Simulation summary

N2SiSr [P2_1/c, No. 14], neutral vacancy on the N sublattice (3-fold site), 32-atom cell
functional: PBEsol
average nearest-neighbor outward relaxation at the defect site: -0.204 Å
largest displacement of a host atom: 0.311 Å

gallium arsenide, (110) slab, 4.0 Å film
functional: PBEsol+D3
electron affinity χ: 3.53 eV
experiment: electron affinity 4.07 eV (single crystal, (110) face, photoelectric threshold minus gap)

As2GaIn4Sb3 [R3m, No. 160]
functional: MACE-MPA-0 (machine-learned potential)
average volume per atom: 32.3 Å³ per atom

fluorite-type cobalt disilicide [Fm-3m, No. 225]
functional: PBEsol
density of states N(E) averaged over approximately EF ± 0.4 eV: 0.343 states/eV per atom

As3Ga4InP2 [R3m, No. 160], Ge-for-In substitution, 1 in 4
functional: revTPSS
remark: doubtful: it includes the strain energy of another functional's geometry
energy of substitution: 0.66 eV

tetragonal hafnium dihydride, neutral vacancy on the H sublattice, 24-atom cell
functional: r2SCAN
density of states N(E) averaged over approximately EF ± 0.4 eV: 0.197 states/eV per atom

Al2GaN3 [Imm2, No. 44], (010) slab, 4.7 Å film
functional: HSE06@PBE
ionization potential (IP): 6.24 eV

F2HNa3 [C2/m, No. 12], (001) slab, 6.3 Å film
functional: LDA
calculated energy band gap: 4.07 eV

3R-MoSe2 [R3m], sheet, 1 layer
functional: rev-vdW-DF2
calculated direct band gap: 1.568 eV
experiment: bulk MoSe2 (P63/mmc): smallest direct gap 1.57 eV (300 K, A exciton transition energy, exciton binding not added)

Ti2N2O [Cmc21], neutral O vacancy, 30-atom cell
functional: r2SCAN0
calculated width of the largest electronic gap close to EF: 2.181 eV
calculated energy separation between the highest filled and lowest empty states: 2.145 eV

corundum-type In2O3 [R-3c], (0001) surface, 9.7 Å film
functional: PBEsol
E_surf: 1.20 J m-2

Al4C5Hf2 [R-3m, No. 166], neutral vacancy on the C sublattice (next to 3 Al and 3 Hf), 33-atom cell, from the pure elements
functional: PBE
formation energy: 1.07 eV

cubic gallium nitride, Se-for-N substitution, 1 in 16
functional: PBE+D3(BJ)
remark: doubtful: it includes the strain energy of another functional's geometry
energy of substitution: 2.71 eV

Ge6PbSi4Sn [P1, No. 1]
functional: PBEsol
formation energy referenced to the Cm phases of SnSi2Ge3 and PbSi2Ge3: 1.054 meV atom⁻¹

niobium nitride [P-3m1, No. 164], C-for-N substitution, 1 in 18
functional: PBEsol
energy of substitution: 1.92 eV

MoO12W3 [P4, No. 75], neutral vacancy on the W sublattice (site 3 of 3), 32-atom cell
functional: PBE
largest local spin magnetic moment μ_spin: 0.277 μB